Simulation summary

compound  symmetry  functional  L* (CIELAB colour)  a* coordinate in CIELAB color space  CIE b*  chroma in the CIE L*a*b* colour space
SrPdCuAs2  P4/nmm, No. 129  r2SCAN  61  23  4  23
ScNi2Sb  P6_3/mmc, No. 194  r2SCAN  71  2  2  3
Rh3PtGe4  Pm  r2SCAN  77  -2  1  2
CuAg2Zn8  C2/m, No. 12  r2SCAN  90  0.00  1  1
Mn3GaC2  P6_3/mmc, No. 194  r2SCAN  78  1  1  2
Hf2ZnSb  P2_1/m, No. 11  r2SCAN  73  0.00  0.00  0.00
TmZn3  Pnma, No. 62  r2SCAN  79  2  0.00  2
RuNbO4  I41md  r2SCAN  62  2  -1  2
Rh4Cu15Au  P4/mmm  r2SCAN  83  1  3  4
ZrTaAg  P4/nmm, No. 129  r2SCAN  80  -4  1  4
Sr2Sc2Bi2P  I4/mmm, No. 139  r2SCAN+rVV10  68  2  -6  7
Ti2CoPt  P4/mmm  r2SCAN  76  1  2  3